crystal, space group, case, method, remark, result, experimental value
AlFe3Sc2(10-10) surface, P63/mmc, thickness t = 4.3 Å, r²SCAN, -, work function 3.2 eV, -
TiVO4, Pmma, "(110) surface, 4.0 Å film", HSE06, doubtful: it includes the strain energy of another functional's geometry, surface energy 1.5 J/m2, -
SnGe7Se8, Cm, -, evGW0@PBEsol, -, calculated band gap 1.1 eV, -
Pt3Ni7, Pmm2, -, PBEsol, -, lattice constant a 2.614 Å; lattice constant b 3.482 Å; lattice constant c 13.13 Å, -
FePt5, P-62m, "Ni substituting for Fe, 1 in 6", PBEsol, -, density of states within about 0.4 eV of the Fermi level 1.185 states/eV per atom; spin polarisation near the Fermi level -9.54 %; net spin moment of the cell 26.74 μB; largest spin moment on one atom 3.276 μB, -
Cu2HgSiSeSTe2, Cm, -, AM05, -, volume 24 Å³/atom, -
Li2S4SiZn(100) surface, I-4, thickness t = 11.1 Å, HSE06, -, mean distance to the nearest neighbour 2.207 Å; distance between the film's outermost nuclei 11.06 Å; shortest distance between two atoms 2.074 Å, -
Nb3Ti4(101) surface, I4/mmm, thickness t = 9.7 Å, r²SCAN, -, mean distance to the nearest neighbour 2.742 Å; distance between the film's outermost nuclei 8.729 Å; shortest distance between two atoms 2.698 Å, -
ordered In0.25Al0.75P0.75As0.25, P1, "Sn_Al (site 2 of 3), substituted fraction x = 1/12", r²SCAN, -, substitution energy 2.3 eV, -
Sn2Ta(101) surface, I4/mcm, thickness t = 8.6 Å, MS-PBEl, -, work function 4.2 eV, -
rock-salt YN, Fm-3m, "Br substituting for N, 1 in 16", HSE06, -, calculated widest gap near the Fermi level 0.971 eV; calculated gap between filled and empty levels 0.000 eV, undoped YN (Fm-3m): band gap = 1.5 eV
ordered HfVS2Te1.5Se0.5, -, 2D sheet, rVV10, -, net magnetic moment 0.2 μB/atom, -
AsNi3S(010) surface, Pmc21, thickness t = 12.9 Å, r²SCAN, -, work function 4.8 eV, -
Hf3TiAs4, P3m1, "Zr substituting for Ti, 1 in 4", r²SCAN, -, lattice constant a 3.771 Å; lattice constant c 12.59 Å; mean distance from the doped site to its 6 nearest neighbours 2.692 Å; change in volume per atom 1.101 %, -
As3GaIn2, R3, "Fe_Ga (site 1 of 2), substituted fraction x = 1/4", HSE06, -, calculated widest gap near the Fermi level 0.541 eV; calculated gap between filled and empty levels 0.541 eV; net spin moment of the cell 5 μB; largest spin moment on one atom 3.767 μB, -
AlLaZn, C2/m, "v_Al^{0}, 24 atoms per supercell, pure elements as reference", r²SCAN, -, formation energy 1.9 eV, -
Y2CuTe, P21/m, "Cd substituting for Cu, 1 in 8", PBEsol, -, substitution energy -0.1 eV, -
Al2SSe2, P1, -, HSE06, -, density 3.332 g/cm³; mean distance to the nearest neighbour 2.303 Å; lattice constant a 6.634 Å; lattice constant b 6.670 Å; lattice constant c 6.761 Å; mean distance from S to its 2 nearest neighbours 2.244 Å, -
Ti2Ru3Ni2Al3, C2/m, "(100) surface, 11.9 Å film", HSE06, -, density of states within about 0.2 eV of the Fermi level 0.434 states/eV per atom, -
Ca3NbO8V, Cm, -, HSE06, -, calculated band gap 5.1 eV, -
AgHg2BSe4, I-4, "(100) surface, 8.6 Å film", HSE06, -, calculated smallest direct gap 1.660 eV, -
CuFe3Pt4, P4/mmm, -, SevenNet-l3i5 (machine-learned potential), -, bulk modulus 219 GPa, -
F6Li2MgMn, R3, "Pb_Li (site 1 of 2), substituted fraction x = 1/8", r²SCAN, -, lattice constant a 5.280 Å; lattice constant c 13.86 Å; mean distance from the doped site to its 3 nearest neighbours 2.362 Å; change in volume per atom 6.909 %, -
GeS2, P42/nmc, "Sn substituting for Ge, 1 in 8", PBEsol+D3, -, calculated widest gap near the Fermi level 1.045 eV; calculated gap between filled and empty levels 1.045 eV, undoped GeS2 (phase not stated): band gap = 3.4 eV
Ba2BiLuO6, C2/m, "v_Ba^{0}, 30-site supercell", r²SCAN, -, mean outward shift of the defect site's first shell of neighbours 0.115 Å; largest shift of a host atom 0.276 Å, -
SrAl4O7, C2/c, "Te substituting for Al (site 1 of 2), 1 in 8", r²SCAN, -, substitution energy 8.8 eV, -
Sc3IrGa3, C2/m, "neutral Sc vacancy (9-fold site), 42-atom cell", HSE06, -, density of states within about 0.4 eV of the Fermi level 0.469 states/eV per atom, -
BiIrTh(110) surface, F-43m, thickness t = 9.6 Å, r2SCAN+SOC, -, electron affinity 3.3 eV, -
Ti2RhC, R-3m, "(11-20) surface, 4.4 Å film", r²SCAN, -, density of states within about 0.2 eV of the Fermi level 0.983 states/eV per atom, -
ordered Si0.5Ge0.5, R3, "Mg_Si (site 3 of 4), substituted fraction x = 1/24", AM05, -, calculated gap between filled and empty levels 0.000 eV, -
SrTiF6, R-3m, "(11-20) surface, 10.7 Å film", HISS, -, ionization energy 11.9 eV, -
GePd3, Pnma, -, PET-OMat-S (machine-learned potential), -, formation energy -0.4 eV/atom, -